compound	space group	theory	result
CsMo(SO4)2	P-3	r²SCAN+U	n(O 2p) per atom summed over filled states 4.9; centre of gravity of the occupied O 2p states with respect to the top of the valence band -4.08 eV
Ba5SrO6	C2/m	r²SCAN	electron density-of-states effective mass 1.1 m₀; effective conduction band density of states (300 K) 2.7e+19 cm⁻³; energy separation between the two lowest conduction bands 0.82 eV; hole effective mass 1.2 m₀; valence band DOS mass 3.0 m₀; VB effective density of states at room temperature 1.3e+20 cm⁻³
zinc hydroxyphosphate (Zn2(PO4)(OH))	P-1	r²SCAN	average QTAIM atomic volume of Zn 10.0 Å³; average QTAIM atomic volume of H 2.0 Å³; average QTAIM atomic volume of P 2.8 Å³; average QTAIM atomic volume of O 14.3 Å³
Ti6Ga2P	P-62m	r²SCAN	minimum Ti–P interatomic distance 2.45 angstrom; minimum Ti–Ga interatomic distance 2.63 angstrom
Au2InBi2	P63/mmc	r²SCAN+rVV10	D(EF) 0.37 per eV per atom
C12H14O2	P-1	r²SCAN+rVV10 shifted to the HSE06 gap	refractive index n (λ → ∞) 1.68; ε∞ 2.81; refractive index at a wavelength of 589 nm 1.70; long-wavelength birefringence 0.146; optical birefringence at 589 nm 0.161; νd 51
CdCr2PaO8	I-4m2	r²SCAN+U	formation energy -2.3 eV per atom
Rb2ErPuTe4	P2/m	r²SCAN+rVV10 shifted to the HSE06 gap	refractive index n (λ → ∞) 2.38; ε∞ 5.69; refractive index at a wavelength of 589 nm 2.63; long-wavelength birefringence 0.183; optical birefringence at 589 nm 0.346; direct optical absorption onset E_onset at 1 μm⁻¹ 2.18 eV